| Crystal | Space group | System | Method | Remark | Result |
|---|---|---|---|---|---|
| SrAgO2 | P4/mmm | +1.6% uniaxial strain along [001] | LDA | - | near-Fermi-level density of states (DOS, window half-width ≈ 0.2 eV) 0.160 states/eV per atom; average vF 8.037 10⁵ m/s; elastic strain energy 1.683 meV/atom; uniaxial tensile stress (negative in compression) 2.299 GPa |
| In3GaTe2Se2 | R3m | - | r2SCAN+D3(BJ) | without LO-TO splitting | top zone-centre optical mode 244 cm⁻¹ |
| Li2AgBiS4 | I-42m | - | r2SCAN+D4 | - | E_form -0.7 eV/atom |
| LiSePS | Pm | - | r2SCAN | - | compression modulus 32 GPa |
| Zn2Sn | Fm-3m | - | PET-MAD-S 1.6 (machine-learned potential) | - | vL (polycrystal) 3.349 km s⁻¹; S-wave velocity of the polycrystalline material 1.266 km s⁻¹; θD from the mean sound velocity 154.3 K |
| PtNi3Al4 | Cmmm | - | r2SCAN | - | λ 0.372; conduction-electron mean free path at 300 K 13.37 nm |
| InCrO2 | R-3m | +1.5% biaxial strain in the (11-20) plane | r2SCAN | - | near-Fermi-level density of states (DOS, window half-width ≈ 0.2 eV) 0.043 states/eV per atom; largest atomic spin magnetic moment 2.608 Bohr magnetons; elastic strain energy 6.324 meV/atom; mean biaxial stress (tension positive) 5.148 GPa |
| ScLaPt2Al2 | P-3m1 | at p = 8 GPa | r2SCAN+SOC | - | near-Fermi-level density of states (DOS, window half-width ≈ 0.2 eV) 0.550 states/eV per atom |
| VNbCN | R-3m | - | SevenNet-l3i5 (machine-learned potential) | without LO-TO splitting | top zone-centre optical mode 678 cm⁻¹ |
| Ba3ZnN2O | P4/mmm | - | r2SCAN | - | cell parameter a 4.107 Å; cell parameter along the c axis 9.166 Å; density ρ 5.599 g/cm3; average distance from each atom to its closest neighbor 2.283 Å |
| Ag3BiSe4 | C2/m | - | OFR2 | - | near-Fermi-level density of states (DOS, window half-width ≈ 0.2 eV) 0.396 states/eV per atom |
| SrAlO3 | Pm-3m | - | PBEsol | - | near-Fermi-level density of states (DOS, window half-width ≈ 0.2 eV) 0.774 states/eV per atom |
| Ta2Nb4Mo5W | I4/mmm | - | PBEsol | - | E_form -0.1 eV/atom |
| YAlN2 | P3m1 | - | HSE06+BSE | - | n(589 nm) with excitonic effects 2.580 |
| Mg2SiO4 | P-3m1 | +1.2% uniaxial strain along [1-100] | PBEsol | - | elastic strain energy 0.602 meV/atom; uniaxial tensile stress (negative in compression) 1.503 GPa |
| SrSc2ZrO6 | P-3m1 | - | DD-r2SCANH | - | calculated band gap 5.8 eV |